Calculations on GaAl2PN2 in Cm with PET-OMAD-S (machine-learned potential) yield an energy of formation of -0.78 eV per atom.
With r2SCAN, we obtain for ScC2 in P6/mmm an energy of formation of 0.37 eV per atom.
Calculations on YScN2 in P3m1 with rSCAN (remark: doubtful: it includes the strain energy of another functional's geometry) yield an energy of formation of -1.90 eV per atom.
Calculations on Ta2WRu in P4/mmm with LDA yield an energy of formation of -0.29 eV per atom.
Calculations on In2BPSb2 in I-4m2 with PBEsol yield an energy of formation of 0.21 eV per atom.
With PBEsol, we obtain for silver mercury iodide in P-42m an energy of formation of -0.42 eV per atom.
With PBE, we obtain for HfZrCSi in P4/mmm an energy of formation of -0.41 eV per atom.
Calculations on InBN2 in P-4m2 with PBEsol yield an energy of formation of -0.11 eV per atom.
With LDA, we obtain for Pt2Ga3 in P-3m1 (remark: doubtful: it includes the strain energy of another functional's geometry) an energy of formation of -0.57 eV per atom.
With PBEsol, we obtain for ZrPt3 in P63/mmc an energy of formation of -1.05 eV per atom.
Calculations on SnPb2S2Se in I4/mmm with r2SCAN+rVV10 (remark: doubtful: it includes the strain energy of another functional's geometry) yield an energy of formation of -0.62 eV per atom.
Calculations on In2AlSb2As in I-4m2 with r2SCAN yield an energy of formation of -0.28 eV per atom.
With PET-OMAD-S (machine-learned potential), we obtain for HfTa3B8 in P6/mmm an energy of formation of -0.81 eV per atom.
Measurements on RbN3 (I4/mcm) find a formation enthalpy of -0.29 kJ/mol. Calculations on RbN3 in P4/mmm with PBEsol yield an energy of formation of -0.22 eV per atom.
With r2SCAN, we obtain for HfVB2 in P4/mmm an energy of formation of -0.34 eV per atom.
With PBEsol, we obtain for TaW3 in Cmmm an energy of formation of -0.06 eV per atom.
Calculations on A15 V3Sb in Pm-3n with r2SCAN yield an energy of formation of -0.28 eV per atom.
Calculations on defect chalcopyrite mercury thiogallate in I-4 with PBEsol yield an energy of formation of -0.58 eV per atom.
Calculations on NbMoSiC in P-6m2 with PBEsol yield an energy of formation of -0.44 eV per atom.
Calculations on Rb3W in Fm-3m with r2SCAN (remark: doubtful: it includes the strain energy of another functional's geometry) yield an energy of formation of 2.08 eV per atom.
With PBE, we obtain for HfZrSiN3 in I4mm (remark: doubtful: it includes the strain energy of another functional's geometry) an energy of formation of -1.18 eV per atom.
Calculations on WAl5 in P6322 with PET-OMAD-S (machine-learned potential) yield an energy of formation of -0.14 eV per atom.
Calculations on SnN3 in R-3m with PBEsol yield an energy of formation of 0.72 eV per atom.
With LDA, we obtain for RuMo in P-3m1 an energy of formation of 0.12 eV per atom.
With r2SCAN, we obtain for Zr3TaC4 in Pm-3m (remark: doubtful: it includes the strain energy of another functional's geometry) an energy of formation of -1.00 eV per atom.
With LDA, we obtain for ordered Ta0.5Nb0.5ZrN2 in P-6m2 an energy of formation of -1.83 eV per atom.
With PBEsol, we obtain for AgInSn in R3m an energy of formation of 0.05 eV per atom.
With rev-vdW-DF2, we obtain for ZnAlInSe4 in I-4 an energy of formation of -0.70 eV per atom.
Calculations on ZrPd2 in I4/mmm with LDA yield an energy of formation of -0.78 eV per atom.
Calculations on Na2Au in I4/mcm with SevenNet-0 (machine-learned potential) yield an energy of formation of -0.29 eV per atom.
With r2SCAN, we obtain for AlRhCu6 in P-6m2 an energy of formation of -0.09 eV per atom.
In the lab, AlCu (C2/m) shows a formation enthalpy of -9.8 kcal/mol (298 K). With MACE-MPA-0 (machine-learned potential), we obtain for AlCu in P3m1 an energy of formation of -0.05 eV per atom.